Simulation summary

When cleavage through a sheet of Sc on Al sites in the (01-12) plane of Al2O3 [R-3c] (corundum-type structure, 2.05 Sc per nm² or 1 per 2 primitive cells of the plane, neutral cell, cut between atomic planes 1.35 Å apart, with O outermost on both sides) is calculated with PBEsol on rescaled r²SCAN geometries (remark: not checked against measurements; may depend on the slab's thickness), the segregation energy per Sc atom from the bulk to the relaxed fracture surface (negative for an embrittler) is -0.91 eV, the relative shift of the relaxed separation work from the pure-crystal value is -8.1 % and the relaxed W_sep (total for the two surfaces) is 3.38 J m⁻².